dissociative electron attachment to gas-phase Co(CO)2(NO)(PH3) forming NO⁻ and Co(CO)2(PH3) was studied in PBE0-D3(BJ)//ωB97X-D3(BJ) (remark: not checked against measurements), where its thermochemical threshold energy at 0 K equals 1.76 eV.
The band of the scissor of NH2 bonded to two Si (one mode per cell) at the reacting site after the step N-MoCl4* + NH3 → N-MoCl3(NH2)* + HCl (earlier: MoCl5 binds at N-H and loses Cl as HCl; one surface proton had also moved) on β-Si3N4(0001) with 6.0 NH2 and 6.0 NH per nm² (1.5 nm² cell) was studied in rev-vdW-DF2 (remark: not checked against measurements; the product may have lower forms), where its infrared intensity (per cell, field normal to the surface) equals 22 km/mol.
A niobium-on-magnesium substitution in magnesium oxide (chemical potentials referenced to the elemental phases) was studied in rev-vdW-DF2 with HSE06 band edges (remark: not checked against measurements), where its formation energy with Fermi level in mid gap equals 2.82 eV and its most stable charge with Fermi level in mid gap equals 2 e.
Within r²SCAN+rVV10, adsorbed HF on a hydroxylated wurtzite ZnO(10-10) slab with 3.0 terminal OH, 3.0 bridging OH and 3.0 H2O per square nanometre (intact molecule, surface coverage 0.75 nm^-2) (remark: not checked against measurements; at best metastable, as a reacted form is lower in r2SCAN+rVV10) is found to have an adsorption energy (negative if bound) of -0.84 eV.
Within BEEF-vdW + harmonic transition-state theory on rescaled rev-vdW-DF2 geometries and vibrations, F out-diffusion at the Mo(110) surface (1.8 F atoms/nm², from its most stable site 2.15 to 4.3 Å deep to that on the surface) (remark: not checked against measurements) is found to have a log10 of the rate constant in s⁻¹ (200 °C) of 4.3, a log10 of the rate constant in s⁻¹ (300 °C) of 5.8 and a log10 of the rate constant in s⁻¹ (400 °C) of 6.9.
Within PBEsol ΔSCF on r²SCAN+rVV10 geometries, an F atom (bonded to C, and to Hf of the surface) of intact adsorbed hexafluorobutadiene on HfO2(-111) (monoclinic, hydroxylated, 2.3 terminal OH nm⁻² + 2.3 bridging OH nm⁻²) (adsorbate coverage of 0.76 per nm²) (remark: its lab check passed, but had no case like this; a bond of the surface opens) is found to have a core-level F 1s binding energy (from the vacuum level of the adsorbate-free surface, calibrated to one measured line) of 693.45 eV.
The band of the antisymmetric C-H stretch of CH3 bonded to O (4 modes per cell) at the reacting site after the step O-H* + Si(nPr)(OMe)3 → O-Si(nPr)(OMe)2* + MeOH on α-cristobalite SiO2(101) surface with 4.9 single silanol groups per nm² (1.6 nm² supercell) was studied in DFT-PBEsol (remark: such values missed their lab check in r2SCAN+rVV10; the product may have lower forms), where its harmonic wavenumber (intensity-weighted mean) equals 3034 cm-1.
Within r²SCAN ΔSCF on r²SCAN+rVV10 geometries, a C atom (in CH3; bonded to 3 H, and to Ru of the surface; one of 2 alike) of reacted GaMe3 (split into CH3Ga (on Ru) and 2 × CH3 (on Ru)) on Ru(0001), with a quarter layer of O in hcp hollows (2×2) (coverage 0.99 per nm²) (remark: its lab check passed, but had no case like this; other products may be lower) is found to have a core-level C 1s binding energy (from the Fermi level, calibrated to one measured line) of 282.42 eV.
MoCl5 adsorbed on a full inhibitor layer of ethanol (bound by EtOH → C2H5O* + ½ H2; 6.7 per nm²) on pristine TiN(100) (1.78 nm² periodic slab, gas held at 10 Pa) was studied in transition-state theory on r²SCAN+rVV10 (remark: not checked against measurements; each molecule is taken to wait as the bound ion; the adsorbed precursor is ionized, so this holds only at about one per cell; with estimated vibrations), where its log10 of the equilibrium fractional coverage by the intact molecule, ignoring reactions (400 °C) equals -2.0.
Within r²SCAN+rVV10, one palladium atom on an unsupported 1H-MoS2 monolayer with a pair of sulfur vacancies stacked directly above one another in the two faces (as-landed position, N_sheet = 79 with PBC) is found to have a highest filled level relative to the vacuum (on the atom's side) of -5.91 eV and a lowest empty level relative to the vacuum (on the atom's side) of -4.63 eV.
Within HSE06 on r²SCAN geometries, 3C-SiC (F-43m) with Bi on 3.12% of the Si sites (1.5×10²¹ cm⁻³) (periodic array of neutral dopants, at the undoped r2SCAN lattice, no spin-orbit coupling) (remark: not checked against measurements) is found to have a shift of the valence band edge on doping (aligned at the host's cores) of -0.056 eV, a spectral weight kept by the valence band edge of 96 %, a share of the valence band edge on Bi of 1.9 %, a shift of the conduction band edge on doping (aligned at the host's cores) of -0.079 eV, a spectral weight kept by the conduction band edge of 97 % and a share of the conduction band edge on Bi of 5.2 %.
Within a collision-limit estimate on ωB97M-V//PBE0-D3(BJ), the gas-phase reaction LaCp2Et → LaCp2 + Et (remark: not checked against measurements) is found to have a log10 of an upper bound on the high-pressure rate constant in s⁻¹ (200 °C) of -11.5, a log10 of an upper bound on the high-pressure rate constant in s⁻¹ (300 °C) of -6.3 and a log10 of an upper bound on the high-pressure rate constant in s⁻¹ (400 °C) of -2.7.
Within HSE06 on r²SCAN+rVV10 geometries, polar o-HfO2 with 6.25% of the cations replaced by Ti ((001) epitaxial film, -2% biaxial strain, alloy modeled by one Hf30Ti2O64 SQS, polarization reversal of 32 formula units along the lowest path found without constraints) is found to have a theoretical band gap (at the transition state) of 4.75 eV.
solid Sn(OCH2tBu)2 (molecules joined by long bonds, space group P1, 2 formula units per primitive cell) was studied in rev-vdW-DF2 (remark: this method missed its lab check on differences between like compounds; melting and decomposition are ignored; this method overstates metal-organics' vapor pressures, on average over tenfold; the molecule's bonding changes as it leaves the crystal; this functional's sublimation energies depend on the pseudopotentials), where its log10 of the vapor pressure in Pa (25 °C) equals -10.9, its log10 of the vapor pressure in Pa (225 °C) equals 0.8, its log10 of the vapor pressure in Pa (275 °C) equals 2.4, its log10 of the vapor pressure in Pa (325 °C) equals 3.7 and its sublimation temperature at a vapor pressure of 1 Torr equals 540 K.
Within PBE0-D3(BJ)//ωB97X-D3(BJ), the gas-phase ion-pair formation e⁻ + InMe3(NCMe) → InMe3⁻ + MeCN⁺ + e⁻ (NCMe: acetonitrile) (remark: not checked against measurements) is found to have a thermochemical threshold energy at 0 K of 11.98 eV.
the gas-phase reaction NbF5(NCMe) → NbF5 + MeCN (NCMe: acetonitrile) was studied in ωB97M(2)//PBE0-D3(BJ) (remark: not checked against measurements), where its bond dissociation enthalpy at 298 K equals 83.2 kJ/mol.